Calculated properties

GGA-PBE predicts that the (112̄0) face of rhombohedral ordered Rb₀.₅K₀.₅H in R3̄m, #166 (film thickness 6.2 Å) has an EA of 1.14 eV.
DFT-LDA gives the (101̄0) face of 4H-germanium in P6₃/mmc, #194 (film thickness: 3.5 Å, termination: H) an EA of 3.23 eV.
rSCAN predicts that the (010) surface of LaYO3 in P21/m (7.5 Å film) has an EA of 1.09 eV.
PBE+D3(BJ) predicts that a sheet of monoclinic GaTe in C2/m (1 layer) has an EA of 3.53 eV.
PBE+D3(BJ) predicts that the (112̄0) face of trigonal Cd₂AsCl in P3m1, #156 (film thickness 6.8 Å) has an EA of 4.19 eV.
DFT-LDA gives a 2D slab of monoclinic TeSeO₆ in C2, #5 (1 ML) an EA of 6.66 eV.
Experimentally, SiO2 (amorphous) has an electron affinity of 0.9 eV (300 K, approximate). GGA-PBEsol gives the (0 0 1) face of low cristobalite (silicon(IV) oxide) (film thickness 8.8 Å) an EA of 4.46 eV.
GGA-PBEsol predicts that a 2D slab of rhombohedral ordered In₀.₅Ga₀.₅Se in R3m, #160 (thickness of 3 layers) (remark: doubtful) has an EA of 5.00 eV.